Computed values

r2SCAN+rVV10 run on amorphous HfO2 with 6.7 F per nm², MoCl5 adsorbed on a full inhibitor layer of (dimethylamino)trimethylsilane (bound by SiMe3(NMe2) + F* → C2H6N* + SiC3H9F; 2.5 per nm²), 1.19 nm² cell (remark: one patch of a glass that a learned potential made; the slab has a lower form) finished: shortest distance from the molecule's Cl to the surface's Hf = 3.29 Å, height of the precursor's Mo above the undisturbed layer's top heavy atom = 1.0 Å, net Bader charge of the adsorbed molecule = -0.03 e